Computed values

Compound, Symmetry, System, expt., Functional, Remark, Result
In3AsS3, Cm, -, -, strained cells' stresses (r²SCAN+rVV10), -, longitudinal elastic constant supplied to AMSET 52 GPa
Li2Cd3Te4, P-43m, -, -, r²SCAN+rVV10, -, computed direct gap Eg^dir 1.68 eV
Ca3Ta2Nb4O12, Pmm2, -, -, HSE06, -, computed direct gap Eg^dir 2.22 eV
α-cobalt metavanadate, C2/m, -, -, r²SCAN+U, -, D_calc 4.24 g cm⁻³; energy above the lowest-energy combination of other phases -4 meV atom⁻¹
LaMg2NbN4, Pmn21, -, -, r²SCAN, -, mean atomic volume 15 Å^3/atom
Li2ZnGa, F-43m, -, -, r²SCAN, -, polarised reflectance contrast ΔR at 633 nm 0 points
Fe2Mo3O8, P63mc, -, "density = 6.02 g/cm³ (kamiokite, X-ray density from cell)", r²SCAN, -, D_calc 6.12 g cm⁻³; energy above the lowest-energy combination of other phases 12 meV atom⁻¹; cohesive energy Ec 5.66 eV atom⁻¹; electronic DOS g(EF) 0.28 per eV per atom
Y2RhAg, Fm-3m, -, -, PBEsol, -, net magnetization 0.0 μ_B/atom
Na3AgAu2Se3, C2/m, -, -, r²SCANh, without LO-TO splitting, highest optical phonon frequency at Γ 242 1/cm
Cd4Sb3As, P21, temperature: 300, -, r²SCAN+rVV10, -, "r2SCAN Boltzmann-transport lattice thermal conductivity κl along the best-conducting direction at 300 K 1.08 W/m-K; direction-averaged phonon thermal conductivity of the isotopically pure crystal at 300 K from the Boltzmann transport equation with r2SCAN 0.89 W/m-K; proportion of heat-carrying phonon scattering due to four-phonon interactions in an r2SCAN BTE calculation at 300 K 16.0 %; mean free path above which phonons carry half of the heat at 300 K (Boltzmann transport, r²SCAN) 52.2 nm; lattice contribution to the thermal conductivity along a at 300 K (Boltzmann transport, r2SCAN functional) 1.08 W/m-K; b-axis κl at T = 300 K obtained by solving the BTE with the r²SCAN functional 0.76 W/m-K"
AgZn3, P-6m2, -, -, r²SCAN, -, electrical resistivity of a square nanowire 8 nm wide at 300 K (r2SCAN) 15.7 micro-ohm cm
Ba3SrNiO5, P4/nmm, -, -, r²SCAN+U, without LO-TO splitting, highest optical phonon frequency at Γ 517 1/cm
SrGe3Si4, R-3m, -, -, PBEsol, -, computed band gap 0.0 eV
Sc4TiO8, Amm2, -, -, r²SCAN, -, G 57.4 GPa; Young's modulus E 153 GPa
WOI4, I4/m, -, -, r²SCAN, without spin-orbit coupling, computed band gap 0.0 eV
ZnGe2Se, Pmn21, -, -, HSE06, -, computed band gap 1.1 eV
Mg2AsI6Br, C2/m, -, -, HSE06, -, net magnetization 0.0 μ_B/atom
Na4Al2TaNbO10, P21, -, -, r²SCAN, -, mean atomic volume 12 Å^3/atom
KNa4Ca4(AsO4)4F, I4/m, -, -, r²SCAN, -, bulk modulus B0 72 GPa
TaAu2, P6/mmm, -, -, r²SCAN+rVV10, -, bulk modulus B0 218 GPa
Co2Al9, P21/c, -, -, r²SCAN, -, intrinsic resistivity at 300 K 28 micro-ohm cm
Bi2TeF4, R-3m, -, -, r²SCAN, -, mean atomic volume 17 Å^3/atom
LaIn14As, P4/mmm, -, -, r²SCAN+rVV10, -, D_calc 7.23 g cm⁻³; cohesive energy Ec 2.99 eV atom⁻¹; electronic DOS g(EF) 0.42 per eV per atom
Co2Ge3Te3, R-3, -, -, r²SCAN+rVV10, -, heat of formation -0.1 eV atom⁻¹